CuInTeS (space group I212121) was studied in DFT-HSE06, where its calculated Eg equals 0.81 eV.

Within DFT-HSE06, MgHgS2 (space group P-4m2) is found to have a calculated Eg of 2.09 eV.

the calcium tin telluride Ca3SnTe4 (space group Pm-3m, cubic) was studied in DFT-r2SCAN, where its calculated Eg equals 0.59 eV.

the hafnium zirconium oxide Hf3ZrO (space group Cm, monoclinic) was studied in DFT-r2SCAN, where its calculated Eg equals 0.00 eV.

Within DFT-r2SCAN, CaSiO3-walstromite is found to have a calculated Eg of 5.55 eV.

Experimentally, As2 Ge1 Zn1 (I-42d) has a band gap of 1.15 eV. As2 Ge1 Zn1 (space group P-42c, tetragonal) was studied in DFT-HSE06, where its calculated Eg equals 0.23 eV.

Within r2SCAN+rVV10, the magnesium arsenide MgAs2 (space group Pna2_1, orthorhombic) is found to have a calculated Eg of 1.32 eV.

Within r2SCANh, the lead tungsten oxide Pb3W2O9 (space group C2, monoclinic) is found to have a calculated Eg of 3.97 eV.

B4 O12 Si3 (space group I-43d, cubic) was studied in DFT-HSE06, where its calculated Eg equals 7.89 eV.

Experiment gives Ga2S3 (α) a band gap of 3.42 eV (77 K, transmission and reflectivity). the gallium sulfide Ga2S3 (space group R-3m, rhombohedral) was studied in DFT-HSE06, where its calculated Eg equals 0.88 eV.

Within DFT-HSE06, Ca1 Ge1 N3 Na1 Sr1 (space group C2/m, monoclinic) is found to have a calculated Eg of 3.07 eV.

Within DFT-HSE06, ordered Sn0.5Ge0.25Si0.25 (space group P6_3mc, hexagonal) is found to have a calculated Eg of 0.42 eV.

chalcopyrite CuBSe2 was studied in DD-RSH-CAM with spin-orbit coupling, where its calculated Eg equals 2.56 eV.

N1 Nb1 O3 Zr1 (space group P2_1/c, monoclinic) was studied in DFT-HSE06, where its calculated Eg equals 3.18 eV.

Within G0W0 with spin-orbit coupling, the thallium lanthanum oxide TlLaO3 (space group P6_3cm, hexagonal) is found to have a calculated Eg of 2.58 eV.

Experiment gives HgSe (F-43m) a band gap of 0.0 eV (zero-gap material). cinnabar-type HgSe (space group P3_121, trigonal) was studied in DFT-HSE06, where its calculated Eg equals 1.47 eV.

Within DFT-HSE06, NaTl2ScF6 (space group Fm-3m) is found to have a calculated Eg of 5.72 eV.

Within DFT-HSE06, B1 Be1 C1 N3 (space group P6_3/m, hexagonal) is found to have a calculated Eg of 3.16 eV.

Al3 Ga2 I9 Se1 (space group P1, triclinic) was studied in DFT-HSE06, where its calculated Eg equals 4.03 eV.

Cd2 Hg1 Se1 Te2 (space group Cmc2_1, orthorhombic) was studied in DFT-HSE06, where its calculated Eg equals 1.01 eV.

Experiment gives ZnTe (F-43m) a band gap of 2.3 eV (zincblende). the zinc telluride ZnTe was studied in DD-RSH-CAM with spin-orbit coupling, where its calculated Eg equals 2.50 eV.

AlTa4Te4 (space group Pbam) was studied in rev-vdW-DF2, where its calculated Eg equals 0.00 eV.

Within B3LYP, Al1 C2 N4 Na1 (space group C2/m, monoclinic) is found to have a calculated Eg of 5.26 eV.

the tungsten oxide WO2 (space group Fm-3m, cubic) was studied in r2SCAN+U, where its calculated Eg equals 3.29 eV.